Simulation summary

formula, space group, case, functional, remark, result
rhombohedral C2Hf2N3Ti3, R-3m, "neutral V(C) defect, 40-site supercell", r2SCAN, -, density of states within about 0.4 eV of the Fermi level 0.331 states/eV per atom
tetragonal AuCa2Cu3Ge4, P-4m2, "neutral Au(Ge) defect (site 1 of 3), 30-site supercell", HSE06, -, density of states within about 0.4 eV of the Fermi level 0.321 states/eV per atom
tetragonal Co2RuTa, I4/mmm, "neutral V(Ru) defect, 32-site supercell", PBEsol, -, density of states within about 0.4 eV of the Fermi level 1.162 states/eV per atom
cubic Al2Pd, Fm-3m, "Pb(Al) defect, substitution level 1/32", LDA, doubtful, density of states within about 0.4 eV of the Fermi level 0.334 states/eV per atom
monoclinic Au3BaGe, C2/m, "Al(Ge) defect, substitution level 1/6", r2SCAN, -, density of states within about 0.4 eV of the Fermi level 0.349 states/eV per atom
Ba2AgIn3Sn4, P-4m2, "neutral In vacancy (4-fold site), 30-atom cell", optB88-vdW, -, density of states within about 0.4 eV of the Fermi level 0.377 states/eV per atom
Hf4VC5, R-3m, "neutral Hf vacancy (site 1 of 2), 30-atom cell", rev-vdW-DF2, -, density of states within about 0.4 eV of the Fermi level 0.414 states/eV per atom
cubic niobium monoxide, Pm-3m, "W(Nb) defect, 8.33% W doping", HISS, -, density of states within about 0.4 eV of the Fermi level 0.248 states/eV per atom
cubic Al4CaMg, F-43m, "neutral Al(Mg) defect, 48-site supercell", r²SCAN+D3(BJ), doubtful, density of states within about 0.4 eV of the Fermi level 0.507 states/eV per atom
tetragonal CaPt2Y, P4/mmm, "neutral Pt(Ca) defect, 32-site supercell", PBEsol, -, density of states within about 0.4 eV of the Fermi level 0.390 states/eV per atom
TiSSe, Cmc21, -, rVV10, -, density of states within about 0.4 eV of the Fermi level 0.379 states/eV per atom; shear modulus (Hill average) 20.35 GPa; Young's modulus (Hill average) 51.98 GPa; Poisson's ratio (Hill average) 0.277
orthorhombic CoNiSi, Pnma, -, PBEsol+SOC, -, density of states within about 0.4 eV of the Fermi level 0.791 states/eV per atom
rhombohedral N2Ti4Zr, R-3m, -, r²SCAN+rVV10, -, density of states within about 0.4 eV of the Fermi level 0.866 states/eV per atom
hexagonal CaHf3N4, P6_3/mmc, "Zr(Hf) defect (site 1 of 2), 5.56% Zr doping", HSE12s, -, density of states within about 0.4 eV of the Fermi level 0.200 states/eV per atom
tetragonal Al4Co, I4/mmm, -, r2SCAN, -, density of states within about 0.4 eV of the Fermi level 0.387 states/eV per atom
monoclinic CoMnMo2V2, C2/m, -, r2SCAN, -, density of states within about 0.4 eV of the Fermi level 1.183 states/eV per atom; shear modulus (Hill average) 96.32 GPa; Young's modulus (Hill average) 256.9 GPa; energy of mixing from Mo2Mn3Co and Mo2V3Co in the R-3m structure -39.71 meV/atom; Poisson's ratio (Hill average) 0.334; longitudinal speed of sound in a polycrystal 6.655 km/s
tetragonal Mg5Sc3, I4/mmm, "neutral V(Mg) defect (next to 8 Mg), 32-site supercell", OFR2, -, density of states within about 0.4 eV of the Fermi level 0.919 states/eV per atom
rhombohedral Ir2La3, R-3, -, PBEsol, -, density of states within about 0.4 eV of the Fermi level 0.786 states/eV per atom
monoclinic Ge4Hf2Ta3, P2_1/c, "neutral Ta(Ge) defect (next to 1 Ge, 3 Hf and 5 Ta), 36-site supercell", r2SCAN, -, density of states within about 0.4 eV of the Fermi level 0.347 states/eV per atom
tetragonal CdO8Sn7, P4mm, "Li(Sn) defect (site 1 of 7), substitution level 1/14", rVV10, -, density of states within about 0.4 eV of the Fermi level 0.150 states/eV per atom
tetragonal La3Mg4Sc, P4/mmm, -, MS-B86bl, -, density of states within about 0.4 eV of the Fermi level 1.035 states/eV per atom
orthorhombic PtSi, Pnma, "Cu substituting for Pt, 25% Cu", r2SCAN, -, density of states within about 0.4 eV of the Fermi level 0.270 states/eV per atom
hexagonal Al3Au2Y3, P-62m, -, LDA, -, density of states within about 0.4 eV of the Fermi level 0.639 states/eV per atom
orthorhombic Ba6InMg2, Fmmm, "neutral V(Ba) defect (next to 9 Ba, 2 In and 2 Mg), 27-site supercell", BEEF-vdW, -, density of states within about 0.4 eV of the Fermi level 1.173 states/eV per atom
monoclinic CoHf2Si2, C2/m, "Ge(Si) defect (next to 3 Co, 5 Hf and 1 Si), substitution level 1/12", PBEsol, -, density of states within about 0.4 eV of the Fermi level 0.598 states/eV per atom
TiSnS2Se2, Imm2, "Sb substituting for Ti, 1 in 6", PBEsol, -, density of states within about 0.4 eV of the Fermi level 0.300 states/eV per atom
tetragonal CFeLaN, P4/nmm, -, r2SCAN, -, density of states within about 0.4 eV of the Fermi level 0.399 states/eV per atom
orthorhombic CoTi3, Cmcm, -, PBEsol, -, density of states within about 0.4 eV of the Fermi level 1.293 states/eV per atom
hexagonal Sc5Sn3, P6_3/mcm, "Ge(Sn) defect, 16.7% Ge doping", PBEsol, -, density of states within about 0.4 eV of the Fermi level 0.752 states/eV per atom
tetragonal AgBa2CIr, P4/mmm, "neutral V(Ba) defect, 30-site supercell", PBEsol, -, density of states within about 0.4 eV of the Fermi level 0.390 states/eV per atom
Pt5Ge, C2/m, "neutral Pt vacancy (next to 2 Ge and 10 Pt), 36-atom cell", MS-PBEl, -, density of states within about 0.4 eV of the Fermi level 0.783 states/eV per atom
tetragonal Rh3Ti5, P4/mmm, "Ta(Ti) defect (site 1 of 3), substitution level 1/20", r²SCAN+SOC, -, density of states within about 0.4 eV of the Fermi level 0.796 states/eV per atom